{"formula": "SnC7", "sg": "Cm", "xc": "LDA", "average DOS within approximately ±0.2 eV of the Fermi level [states/eV per atom]": 0.216}
{"formula": "hcp Ir", "xc": "r²SCAN", "average DOS within approximately ±0.2 eV of the Fermi level [states/eV per atom]": 1.153, "E − E_fcc [meV per atom]": 89.40}
{"formula": "VSi2", "sg": "I4/mmm", "xc": "optB88-vdW", "average DOS within approximately ±0.2 eV of the Fermi level [states/eV per atom]": 0.410}
{"formula": "MgAl intermetallic", "sg": "R-3m", "case": "keeping the InAl lattice", "xc": "PBE", "remark": "doubtful: the k-mesh, or the interpolation on it, may be too coarse", "average DOS within approximately ±0.2 eV of the Fermi level [states/eV per atom]": 0.433, "mean carrier speed at the Fermi energy [10⁵ m/s]": 11.65}
{"formula": "cubic Laves phase ThIr2", "xc": "AM05", "average DOS within approximately ±0.2 eV of the Fermi level [states/eV per atom]": 0.955}
{"formula": "rock-salt ScP", "sg": "Fm-3m", "xc": "WC", "average DOS within approximately ±0.2 eV of the Fermi level [states/eV per atom]": 0.130}
{"formula": "TiSSe", "sg": "P63mc", "case": "keeping the MoSSe lattice", "xc": "LDA", "average DOS within approximately ±0.2 eV of the Fermi level [states/eV per atom]": 0.465}
{"formula": "rubidium copper aluminum nitride RbCuAlN2", "sg": "P-4m2", "case": "-1% biaxial strain parallel to (001)", "xc": "AM05", "average DOS within approximately ±0.2 eV of the Fermi level [states/eV per atom]": 0.559, "spin polarisation of the electronic states near the Fermi level [%]": 22.09, "max. atomic spin moment m_s [μB]": 0.244}
{"formula": "titanium molybdenum silicide TiMoSi2", "sg": "Pmc21", "case": "+0.75% biaxial strain parallel to (100)", "xc": "optB88-vdW", "average DOS within approximately ±0.2 eV of the Fermi level [states/eV per atom]": 0.827}
{"formula": "Pb3Si5", "sg": "Pmm2", "case": "+1% uniaxial strain along [100], other dimensions held", "xc": "r²SCAN", "average DOS within approximately ±0.2 eV of the Fermi level [states/eV per atom]": 0.197, "energy difference ΔE with respect to the unstrained lattice [meV per atom]": 0.772, "uniaxial tensile stress (negative in compression) [GPa]": 0.967}
{"formula": "hafnium nitride HfN", "sg": "Fm-3m", "case": "keeping the TiN lattice", "xc": "PBEsol", "average DOS within approximately ±0.2 eV of the Fermi level [states/eV per atom]": 0.243, "mean carrier speed at the Fermi energy [10⁵ m/s]": 12.85, "shear modulus (VRH average) [GPa]": 277.3, "E_VRH [GPa]": 726.5, "elastic modulus C11 [GPa]": 1463, "elastic modulus C12 [GPa]": 223.9, "lab value": "unstrained HfN (cubic, Fm-3m): shear modulus = 202 GPa; unstrained HfN (rock salt, Fm-3m): Young's modulus = 411 GPa"}
{"formula": "gamma-TiFeH2", "sg": "Cmmm", "case": "optimized from a Cmmm geometry", "xc": "PBE", "average DOS within approximately ±0.2 eV of the Fermi level [states/eV per atom]": 0.659, "spin polarisation of the electronic states near the Fermi level [%]": -8.68, "max. atomic spin moment m_s [μB]": 0.545}